Simulation summary

Within PBEsol, InPd$_2$Ta in P4/mmm (remark: without LO-TO splitting) is found to have a top zone-centre optical mode of 170 cm⁻¹. lanthanum lutetium oxide (LaLuO$_3$) in Imma was studied in r²SCAN, where its hole eff. mass (directional harmonic avg.) equals 0.996 m0, its Voigt–Reuss–Hill shear modulus equals 69.58 GPa, its Young's modulus (Voigt–Reuss–Hill average) equals 180.6 GPa, its Poisson's ratio (Hill) equals 0.297 and its longitudinal wave velocity of the polycrystalline aggregate equals 5.457 km s⁻¹. AgCu$_3$Te$_4$Ti in I222 (-0.8% biaxial strain parallel to (001)) was studied in PBEsol, where its V/N equals 24 Å³ per atom. Within r²SCAN, Nb$_7$Ni in R-3m (+0.5% strain applied along the [11-20] axis) is found to have a V/N of 17 Å³ per atom.